Calculated properties

- cubic TiTaWGa (space group F-43m): LDA mean atomic volume 15.5 Å^3/atom
- ZrIrBi (space group F-43m): PBEsol hole conductivity effective mass (directional harmonic mean) 0.172 m_e, G_Hill 61.59 GPa, isotropic Young's modulus in the Voigt–Reuss–Hill (VRH) scheme 162.3 GPa, C11 232.1 GPa, C12 106.3 GPa, C44 60.75 GPa
- tetragonal TlInCd2F4Cl2 (space group I4mm): G0W0+BSE refractive index at 589 nm including excitonic effects 1.879
- trigonal YbMg2Sb2 (space group P-3m1): MACE-MPA-0 (machine-learned potential) lowest q = 0 optical phonon frequency ν_opt (minus sign if imaginary) 75.65 cm^-1
- trigonal ScCu2GaO4 (space group P-3m1): DD-RSH-CAM calculated band gap 3.17 eV
- rhombohedral WVTe4 (space group R3m), lattice fixed to that of WMoTe4: TM calculated band gap 0.00 eV
- tetragonal Co2HfSi2 (space group I4/mmm): PBEsol ρph(300 K) in the ab plane 18.55 μΩ·cm, phonon resistivity ρph parallel to c at T = 300 K 7.603 μΩ·cm, EPC constant λ 0.217, electron MFP at 300 K 10.43 nm
- orthorhombic Zr3VN4 (space group Pmm2): HSE06 D(E) averaged from about 0.2 eV below to about 0.2 eV above EF 0.366 states/eV per atom